r²SCAN gives Pt on Ge's site in diamond-cubic Ge in Fd-3m (net spin 0 μB at charge 0 and 1 μB at charge -1) (remark: the spin is unsure) a ΔQ (0/-1) of 3.07 amu^½ Å and a peak atomic displacement for the 0/-1 charge-state pair of 0.11 Å. HSE06 predicts that an iron-for-zirconium substitution (Fe_Zr) in monoclinic zirconium(IV) oxide (charge -1, spin 5/2, about C1 symmetry, nucleus: O with 1 Fe at 1.97 Å and 2 Zr at 2.07 to 2.14 Å, 1.97 Å from the atom with the most spin) has a p contribution to the site's PAW-sphere spin magnetisation of 0.113 electrons. ωB97M-V//r²SCAN+rVV10 gives CF4 adsorbed on Si(100)-(2×1), with one Cl on each dimer atom (coverage 0.85 per nm², intact) (remark: not checked against measurements) an adsorbate binding energy Eb (more negative = stronger binding) of -0.14 eV. harmonic transition-state theory on r²SCAN+rVV10//rev-vdW-DF2 gives Al(CH3CH(CH2)CH3)Cl2* → AlCl2* + CH3CH(CH2)CH3* on the Al-terminated RuAl(100) surface (remark: the same calculation in rev-vdW-DF2 missed its lab check on barriers) a decadic logarithm of the forward rate coefficient in s⁻¹ at 200 °C of 0.5, a decadic logarithm of the forward rate coefficient in s⁻¹ at 300 °C of 2.7, a decadic logarithm of the forward rate coefficient in s⁻¹ at 400 °C of 4.3, a common logarithm of the rate constant of the back reaction in s⁻¹ per site, at 300 °C and unit coverages of 8.9 and a log10 of the reactive sticking coefficient at 300 °C of 0.0. a collision-limit estimate on PBE0-D3(BJ) predicts that the gas-phase reaction SnMe(NH2)3 → SnMe(NH2)2 + NH2 (remark: not checked against measurements) has an upper limit of log10 k∞ (k∞ in s⁻¹) at 200 °C of -14.0, an upper limit of log10 k∞ (k∞ in s⁻¹) at 300 °C of -8.3 and an upper limit of log10 k∞ (k∞ in s⁻¹) at 400 °C of -4.4. ωB97M-V/C-PCM//B3LYP-D4 gives the reaction of F⁻(aq) with the low-k SiOCH model cluster Si(CH3)2(OH)-OH that breaks the Si–O bond (plus 3 explicit H2O, etchant conc. 1 M, proceeding associatively) (remark: this method missed its lab check; the change with temperature is unreliable) a log10 of the per-bond transition state theory rate in s⁻¹ at 80 °C in 1 M etchant of -2.0. transition-state theory on optB88-vdW//r²SCAN+rVV10 predicts that the reaction Hf(NO3)4 → HfN4O12* (with its ring open) at a full inhibitor layer of aniline (bound by aniline → C6H6N* + ½ H2; 5.4 per nm²), less one molecule per cell, on bare Cu(111) slab (surface cell area 1.48 nm², p = 10 Pa) (remark: not checked against measurements; from a constrained structure, not a true saddle; the top may be a constrained point on the way into the layer; with estimated vibrations) has an Arrhenius activation energy referenced to the adsorbed state at 250 °C of 2.01 eV, a base-10 logarithm of the unimolecular rate constant from the adsorbed state in s⁻¹ at 250 °C of -6.0, a base-10 logarithm of the reverse rate coefficient in s⁻¹ at 250 °C of -4.0 and a log10 of the forward rate per site in s⁻¹ at 250 °C, ignoring the reverse reaction of -14.4. rev-vdW-DF2 predicts that AlH2(CH3) adsorbed on the (110) facet of Al3Ti with Al as the terminating layer has a d_min(Al_ads-Al_surf) of 2.65 Å, a nearest surface Ti distance from adsorbate Al of 2.80 Å, a nearest surface Al distance from adsorbate H of 1.73 Å, a r(Al–C) within the adsorbate of 1.97 Å, a r(C–H) within the adsorbate of 1.10 Å and a r(Al–H) within the adsorbate of 1.82 Å. harmonic transition-state theory on r²SCAN+rVV10//rev-vdW-DF2 predicts that the surface reaction CCC_ads → C2_ads + C_ads over Ru(10-11) (remark: the same calculation in rev-vdW-DF2 missed its lab check on barriers) has a decadic logarithm of the forward rate coefficient in s⁻¹ at 200 °C of 4.6, a decadic logarithm of the forward rate coefficient in s⁻¹ at 300 °C of 6.1, a decadic logarithm of the forward rate coefficient in s⁻¹ at 400 °C of 7.2 and a common logarithm of the rate constant of the back reaction in s⁻¹ per site, at 300 °C and unit coverages of -1.5. r²SCAN+rVV10 gives TiN(111) with a full layer of F in place of the next N layer, with adsorbed HCl (molecular adsorption, coverage 1.08 nm⁻²) (remark: an idealized termination) a shortest H···F hydrogen-bond distance (adsorbate Cl-H donor) of 2.10 Å and a largest-magnitude change in Cl-H bond length on adsorption (signed) of 0.004 Å. r²SCAN gives the 30° Shockley partial dislocation in cadmium(II) telluride (CdTe) in F-43m (Burgers vector 1/6⟨112⟩, line along ⟨110⟩, glide plane (111), core structure: shuffle set, without the glide set's core column, dipole array with cores 21 Å apart) (remark: not checked against measurements) a prelogarithmic factor Kb²/4π of 0.054 eV/Å and an excess volume per unit length, mean of the Cd and Te cores of 7.8 Å³/Å. ωB97X-D3(BJ) gives gaseous AlCl2(NSi2H6)⁻ (doublet, anion of: dichloro(disilylamido)aluminium) a zero-point energy of 1.639 eV.